Computed values

compound & case & theory & remark & vertical rise of the escaping fragment at 133.3 fs [Å] & vertical rise of the escaping fragment at 164.43 fs [Å] & vertical rise of the escaping fragment at 198.84 fs [Å] & vertical rise of the escaping fragment at 236.04 fs [Å] & vertical rise of the escaping fragment at 272.04 fs [Å] & vertical rise of the escaping fragment at 305.04 fs [Å] \\
\hline
a-HfO2 with OH at 6.7 per nm², then fluorine-substituted (F for OH, 1.7 per nm²) & recoil ejection of HfF from the surface, 17.91 eV recoil of HfF as a whole along the outward surface normal, 5 Hf-O bonds to the surface, Hf 3.22 Å below the highest atom, 1.19 nm² cell, 0 K, single trajectory, departing fragment = kicked atoms plus any ligands still attached, minus any atoms that broke away & r²SCAN molecular dynamics & may be off, as the trajectory didn't conserve energy well; a learned potential made the glass & 3.52 & 4.01 & 4.50 & 5.00 & 5.52 & 6.01 \\